Computed values

With r2SCAN+SOC, we obtain for a Hf_La center in La2IrIn8 (Cmmm, orthorhombic) (1 out of 6) a DOS near E_F (about ±0.4 eV) of 0.376 states/eV per atom.
Calculations on ScFeCo2C (P4/mmm, tetragonal) with r2SCAN meta-GGA (remark: doubtful) yield a DOS near E_F (about ±0.4 eV) of 0.495 states/eV per atom, a spin polarization near E_F of -9.85 % and a largest atomic spin magnetic moment of 1.632 Bohr magnetons.
With HSE06 hybrid DFT, we obtain for a neutral N_i center in Ti2AlC (R-3m, rhombohedral) (28-atom supercell) a DOS near E_F (about ±0.4 eV) of 0.302 states/eV per atom.
With GGA-PBEsol, we obtain for a neutral Hf_Au center in Hf2ZrRhAu2Al3 (Amm2, orthorhombic) (36-atom supercell) a DOS near E_F (about ±0.4 eV) of 0.588 states/eV per atom.
Calculations on a Cu_Ag center in RhPtAg (P4/nmm, tetragonal) (Cu doping level: 25%) with GGA-PBEsol yield a DOS near E_F (about ±0.4 eV) of 0.948 states/eV per atom.
Calculations on CuGa4Al (I4/mcm, tetragonal) with GGA-PBEsol yield a DOS near E_F (about ±0.4 eV) of 0.321 states/eV per atom.
Calculations on a vanadium-for-Hf substitution in Ba2YHfO6 (Fm-3m, cubic) (1 out of 4) with GGA-PBEsol yield a DOS near E_F (about ±0.4 eV) of 0.662 states/eV per atom, a spin polarization near E_F of -21.99 %, a M_tot per cell of 2.543 Bohr magnetons and a largest atomic spin magnetic moment of 0.142 Bohr magnetons.
With v2-sregTM, we obtain for an Au_Co center (next to 6 Co, 2 Ni and 4 Pd) in Co3PdNi4 (Pmm2, orthorhombic) (1 out of 12) a DOS near E_F (about ±0.4 eV) of 1.047 states/eV per atom, a spin polarization near E_F of -69.27 %, a M_tot per cell of 31.67 Bohr magnetons and a largest atomic spin magnetic moment of 1.877 Bohr magnetons.
With GGA-PBEsol, we obtain for MgNiIn (Pnma, orthorhombic) a DOS near E_F (about ±0.4 eV) of 0.483 states/eV per atom, a Hill-averaged shear modulus G_H of 31.73 GPa, a Young's modulus (Voigt–Reuss–Hill average) of 83.02 GPa, a Poisson's ratio from the Hill-averaged bulk and shear moduli of 0.308, an aggregate compressional wave velocity V_P of 4.388 km/s and a polycrystalline shear wave velocity of 2.311 km/s.
Calculations on Cr2WMoN4 (P3m1, trigonal) with r2SCAN meta-GGA yield a DOS near E_F (about ±0.4 eV) of 0.597 states/eV per atom.
With GGA-PBEsol, we obtain for a Sc_Ti center in TiW6 (R-3m, rhombohedral) (1 out of 4) a DOS near E_F (about ±0.4 eV) of 0.499 states/eV per atom.
With GGA-PBEsol, we obtain for an As_S center (site 3 of 3) in Cd6S5Se (Pmmm, orthorhombic) (1 out of 20) a DOS near E_F (about ±0.4 eV) of 0.253 states/eV per atom.